Calculated properties

Formula	Symmetry	Case	Method	Remark	Result
bulk AlF3	R-3c	etch reaction AlF3(s) + 2 iPrOH(g) → AlF(OiPr)2(g) + 2 HF(g)	RPBE//r²SCAN+rVV10	only r2SCAN+rVV10 has a lab check's verdict	energy change of the overall reaction per etched atom 2.94 eV
NiSi2 (nickel disilicide)	Fm-3m	N interstitial (N_i), most stable site, N next to 2 Si and 1 Ni, N taken from NH3 with release of H2	RPBE on rescaled r²SCAN geometries	not checked against measurements	solution energy E_sol excluding zero-point energy 2.63 eV; solution energy including r2SCAN zero-point energy 2.24 eV
zircon-type ZrSiO4	-	Y-on-Zr substitution (YZr), charge 0, spin 1/2, about C1 symmetry, nucleus: O with 1 Si at 1.66 Å and 2 Zr at 2.22 to 2.29 Å, 2.32 Å from the atom with the most spin	r²SCAN on HSE06 geometries	the defect's images may have set the spin's place	∫(ρ↑ − ρ↓) dV over the atom's Voronoi cell 0.319 electrons
a free-standing (101) film of 6 cation layers cut from tetragonal (P42/nmc) HfO2	-	indexed on a 3.6 × 3.6 × 5.2 Å cell, with 2 H2O taken up on each face, doped with 1 La for Hf and 1 interstitial H per 45 Å² cell, dopants in the middle layers	LDA on r²SCAN+rVV10 geometries	not checked against measurements; sensitive to the arrangement of H; its sign can depend on which middle layer the dopants took	doping-induced shift in the vacuum-level offset (high-E_vac side minus low-E_vac side, as assigned before doping) 0.70 eV
reaction Ni(dmap)2* → Ni(dmap)* + dmap* on Ni/Si-terminated NiSi(111) precovered with 3.9 I per nm²	-	1.54 nm² cell, dmap: 1-dimethylamino-2-propoxide	r²SCAN+rVV10//rev-vdW-DF2	the same calculation in rev-vdW-DF2 missed its lab check on clean surfaces' barriers; any barrier to entering the layer is left out	E_a,app (from the gas-phase reactant) -3.59 eV
Si dangling bond with three N back-bonds plus an added H atom near the interface between Si3N4 and the polar faces of Al0.25Ga0.75N	-	5.1 Å into the amorphous Si3N4 from interface 2, the N face, (000-1), of Al0.25Ga0.75N against Si3N4	DFT-HSE06	one site in one model; a lower structure may be missing; not checked against measurements	passivation reaction energy E_r (products minus reactants) using H2 molecules as the reference, with the Fermi level halfway between the Al0.25Ga0.75N band edges -1.73 eV
the reaction HCOOH* → HCOO* + H* on Mo(110) precovered with 6.2 O per nm²	-	1.12 nm² cell	optB88-vdW//rev-vdW-DF2	the same calculation in rev-vdW-DF2 missed its lab check on clean surfaces' barriers; the barrier may be too high, as the path starts above the reactants' lowest state	E_a from the adsorbed reactant 0.58 eV
gaseous ZnCl(O2CH)	-	name: chloro(formato)zinc	binary-encounter-Bethe (BEB) theory on Hartree-Fock orbitals with an ωB97M-V threshold	not checked against measurements	ionization rate constant K_iz for Maxwellian electrons at T_e = 2 eV 1.1e-16 m³/s
hexagonal lanthanum oxide	-	Si-on-La substitution (SiLa), charge 0, spin 1/2, about Cs symmetry, nucleus: La with 7 O at 2.37 to 2.84 Å, 3.92 Å from the atom with the most spin	r²SCAN on HSE06 geometries	this charge is never the stable one; probably depends on the cell's size	∫(ρ↑ − ρ↓) dV over the atom's Voronoi cell 0.047 electrons
TiAl (titanium aluminide)	P4/mmm	L10 structure, in shear on (001) along [100], other stresses relaxed	DFT-r2SCAN	run without spin, though a magnetic state lies lower at the highest stress	bond distance r_Ti–Al (bond with the largest elongation, shear strain 17.5%) 3.191 Å
hafnon (hafnium silicate)	-	Al interstitial (Al_i), in the lowest form on its migration path	DFT-PBEsol	a rival form or path lies close; not checked against measurements	relaxation volume of the defect with charge +1, electron chemical potential at the VBM 11.8 Å3; relaxation volume in charge state +1 with the Fermi level at the conduction band minimum 15.5 Å3
the reaction CH3CHCH2* → CH2CHCH2* + H* on Si-terminated IrSi(011) (axes b < a < c) precovered with 5.1 Cl per nm²	-	1.57 nm² cell	harmonic transition-state theory on RPBE//rev-vdW-DF2	the layer rearranges into a higher form than its reference, and a lower one may exist; the reactant is unbound in this method, so this means little	log10 of the rate constant of the forward reaction in s⁻¹ at 200 °C 8.7; log10 of the rate constant of the forward reaction in s⁻¹ at 300 °C 9.5; log10 of the rate constant of the forward reaction in s⁻¹ at 400 °C 10.0
bare W(110)	-	reaction AlCl3 → AlCl2* + Cl* (dissociative adsorption), 1.13 nm² cell	r²SCAN+rVV10	this method missed its lab check on barriers	ΔE‡ (from the adsorbed state) 0.01 eV; apparent barrier referenced to separated reactants -2.71 eV; reverse barrier 0.23 eV
InP (indium phosphide)	F-43m	ordered substitutional alloy with Be occupying 1/8 of the In sites, neutral In7BeP8 cell of symmetry F-43m, in tension along [111], other stresses relaxed	DFT-PBEsol	-	true stress at 11.9% elongation 9.19 GPa; true stress at 12.5% elongation 9.23 GPa; true stress at 13.8% elongation 9.57 GPa; true stress at 15% elongation 10.0 GPa; true stress at 17.5% elongation 10.9 GPa; true stress at 19.2% elongation 11.0 GPa
AuAl2 (purple plague)	Fm-3m	unsupported 1.7-nm-thick nanosheet with (110) faces, made, 8 atomic layers, 300 K, current along [1-10], by projection on atomic spheres	DFT-r2SCAN	-	relative contribution of atomic layer 1 from the top (aluminum and gold) to the ballistic conductance 15.2 %; relative contribution of atomic layer 2 from the top (aluminum and gold) to the ballistic conductance 11.9 %; relative contribution of atomic layer 3 from the top (aluminum and gold) to the ballistic conductance 12.1 %; relative contribution of atomic layer 4 from the top (aluminum and gold) to the ballistic conductance 10.9 %
elementary step SiH3N(CH3)2* → N(CH3)2* + SiH3* on the Si-terminated C54-TiSi2(111) slab bearing 8.8 Br per nm²	-	1.36 nm² cell	harmonic transition-state theory on RPBE//rev-vdW-DF2	the layer has a lower arrangement that the search missed; the surface itself rearranges; the layer rearranges into a higher form than its reference, and a lower one may exist; the search may have missed a lower arrangement of the layer; may include a further rebuilding of the surface; the layer is metastable; only an estimate, as no saddle converged; may be too fast, as any rise to the separated fragments isn't counted	base-10 logarithm of the reaction probability per incident gas molecule at 300 °C, if not blocked by the layer -40.1
sapphire (alumina)	-	pair made of a C-on-Al substitution and an O-site vacancy (CAl–VO), net spin 0 μB at charge +3 and 1 μB at charge +2, in a metastable form at charge +3	DD-r²SCAN	one charge is never the lowest (negative U); the carrier changes its orbital on the way; from an extrapolated curve; such barriers missed their lab check, and real ones can be far lower	classical activation energy for electron capture at charge +3, from the CC diagram 1.05 eV
OH⁻ attack on a SiH(GeH3)(SiH3)-GeH3 cluster representing SiGe with Si–Ge bond rupture in aqueous medium	-	3 further explicit waters, etchant at 1 mol/L, associative path	ωB97M-V/C-PCM//B3LYP-D4	this method missed its lab check	Gibbs free energy of association of the separated reactants into the reactant complex at 25 °C 38.0 kJ mol⁻¹; ΔG of TS1 for Si-O bond formation at 25 °C with respect to the separate reactants 43.3 kJ mol⁻¹; ΔG for forming the first intermediate, an adduct, from the separate reactants at 25 °C 15.4 kJ mol⁻¹; Gibbs energy of the 2nd intermediate with respect to the infinitely separated reactants at 25 °C (bond ruptured, new group attached to the centre) 16.8 kJ mol⁻¹; Gibbs free energy of TS3 (H transfer) relative to the separated reactants at 25 °C 23.3 kJ mol⁻¹; ΔG_PC relative to isolated reactants (T = 25 °C) -44.3 kJ mol⁻¹
4H-SiC	P63mc	Mg on Si's site next to P on Si's site, in its lowest form at each charge	DD-r²SCAN	not checked against measurements	lowest diagonal component of the elastic dipole tensor in its principal axes, for charge state -1 and a Fermi level at the valence band edge (positive if it swells the crystal) 5.6 eV; intermediate principal double-force moment of the defect (elastic dipole, positive = expansive), charge -1, Fermi level at the top of the valence band 7.9 eV; largest principal value of the elastic dipole tensor in charge state -1 with the Fermi level at the VBM (positive for lattice expansion) 8.2 eV
SiGe (F-43m) with Zn on 3.12% of the Si sites (7.3×10²⁰ cm⁻³)	-	ordered alloy, periodic array of neutral dopants, at the undoped r2SCAN lattice, no spin-orbit coupling	DFT-r2SCAN	not checked against measurements; the band is ill-defined at some k-points; the Fermi level is uncertain	VBM position above E_F 0.396 eV; depth of E_F below the CB edge 0.996 eV
α-quartz SiO2	P3221	B on Si's site next to Zr on Si's site, charge 0, spin 1/2, about C1 symmetry, nucleus: Si with 4 O at 1.60 to 1.62 Å, 3.32 Å from the atom with the most spin	DFT-HSE06	the isotropic part lacks core polarization	²⁹Si HFC A_xx (principal value of smallest magnitude) -0.05 MHz; middle principal silicon-29 HFC value by magnitude 0.84 MHz; largest-magnitude principal component of A(²⁹Si) 0.95 MHz
HCOOH* → HCOO* + H* on Ru(0001) precovered with 1.3 hfac nm⁻²	-	1.59 nm² cell, hfac: hexafluoroacetylacetonate	harmonic transition-state theory on rev-vdW-DF2	this method missed its lab check on clean surfaces' barriers; any barrier to entering the layer is left out	base-10 logarithm of the reaction probability per incident gas molecule at 300 °C, if not blocked by the layer 0.0
interstitial O in amorphous InGaZnO4 (cooled at 270 K/ps)	-	at a site where it rests at charge 0 as a peroxide ion, with O bonded to Ga at 1.98 Å, Ga at 2.12 Å, and O bonded to In at 2.09 Å, In at 2.22 Å	HISS	a learned potential made the glass; not checked against measurements, and a related check on crystals missed; a single hole may be bound too weakly; one site in one model; includes a lasting rearrangement of the glass; a lower form of another sort isn't counted	charge-state transition level (−/2−) under the CBM 2.35 eV; charge-state transition level (−/2−) referenced to the VBM 0.84 eV
a single Rh adatom on monolayer h-BN	-	-	DFT-PBEsol	the same calculation in r2SCAN+rVV10 missed its lab check on metal adatoms	adsorption energy relative to the free atom (negative = bound) -1.711 eV
CoSi2 (cobalt disilicide)	Fm-3m	fluorite-type structure, in shear on (110) along [001], other stresses relaxed	DFT-r2SCAN	the structure may change to another form before the highest stress; past the first instability in r2SCAN	true (Cauchy) shear stress when sheared by 28% 20.1 GPa; true (Cauchy) shear stress when sheared by 31.5% 22.8 GPa; true (Cauchy) shear stress when sheared by 35% 24.4 GPa; true (Cauchy) shear stress when sheared by 38.5% 23.9 GPa; true (Cauchy) shear stress when sheared by 42% -3.85 GPa
AlN(0001) with 75% of the top-layer Al atoms terminated by OH and 25% by H2O	-	etch step *Al + *OH + HI(g) → *Al-I + H2O(g) (HI turning OH into H2O), 1.00 nm² cell	r²SCAN+rVV10	one edge is a state of the slab's back; the polar slab has an unscreened field; the surface is metastable, as it has a lower form	vacuum-referenced highest occupied eigenvalue of the slab prior to the step -6.93 eV; E_LUMO − E_vac of the slab before reaction -3.46 eV
Si–N bond cleavage by OH⁻ at SiF2-NH in the SiF2NH(SiH2NH)3 ring (silicon nitride cluster model) in aqueous solution	-	3 further explicit waters, etchant at 1 mol/L, a second alternative to the lowest path found, associative path	LC-ωPBE-D3(BJ)/SMD//B3LYP-D4	this method missed its lab check; ωB97M-V's Si-N barriers are far below those from measured etch rates	Gibbs free energy barrier at 25 °C (largest rise from the reactants or any preceding minimum) 60.8 kJ mol⁻¹
Ti (titanium)	P6_3/mmc	unsupported 0.23-nm-thick nanosheet with (0001) faces, made, 1 atomic layer, 300 K, current along [11-20]	RPBE on rescaled r²SCAN geometries	not checked against measurements	ballistic conductance per unit width for a Fermi level shift of -0.2 eV 5.09 G₀/nm; ballistic conductance per unit width for a Fermi level shift of -0.1 eV 5.30 G₀/nm; ballistic conductance per unit width for a Fermi level shift of +0.1 eV 5.10 G₀/nm; ballistic conductance per unit width for a Fermi level shift of +0.2 eV 5.16 G₀/nm
ZnO	P63mc	wurtzite structure, in compression along [2-1-10], other stresses relaxed	DFT-PBEsol	-	compressive Cauchy stress at a compressive strain of 0.8% 0.92 GPa; compressive Cauchy stress at a compressive strain of 2% 2.32 GPa; compressive Cauchy stress at a compressive strain of 4% 4.77 GPa; compressive Cauchy stress at a compressive strain of 6% 7.30 GPa; compressive Cauchy stress at a compressive strain of 8% 10.1 GPa; compressive Cauchy stress at a compressive strain of 10% 13.1 GPa
c-boron arsenide	-	B-vacancy-assisted migration of B-site La, path: the lowest for long-range travel, charge -3	DFT-r2SCAN	not checked against measurements	lowest principal value of the elastic dipole difference, saddle point minus orientation-averaged ground state (positive = expansive) -4.4 eV; intermediate principal value of the saddle-point elastic dipole tensor relative to the orientation-averaged ground state (positive = expansive) -2.2 eV; largest principal value of the saddle-point elastic dipole tensor relative to the orientationally averaged ground-state dipole tensor (positive for lattice expansion) 3.2 eV
amorphous In-Zn oxide (In:Zn = 5:1)	-	In atom (bonded to 6 O; 2.97 Å from the defect) at interstitial H (charge -1; as a hydroxyl; nearest metals Zn at 2.4 Å, In at 2.6 Å, In at 2.9 Å, In at 3.0 Å and In at 3.0 Å)	LAK on r²SCAN geometries	such values missed their lab check, which had only other elements; a learned potential made the glass; the structure isn't a minimum in HSE06; it may ionize in a larger cell; metals trap two of the electrons, and in HSE06 such forms are almost never as stable as charge +1; includes a lasting rearrangement of the glass	¹¹⁵In NMR quadrupolar coupling parameter C_Q 200 MHz
H_i in a-Sn-Zn-O (Sn:Zn = 2:1)	-	mean over sites	HSE06 + transition-state theory with r²SCAN prefactors	a learned potential made the glass; not checked against measurements	log10 proton-transfer rate constant (s⁻¹) at 100 °C, O–H···O → O···H–O, lowest-barrier hop, q = +1 5.7; log10 proton-transfer rate constant (s⁻¹) at 250 °C, O–H···O → O···H–O, lowest-barrier hop, q = +1 7.8; log10 proton-transfer rate constant (s⁻¹) at 400 °C, O–H···O → O···H–O, lowest-barrier hop, q = +1 9.0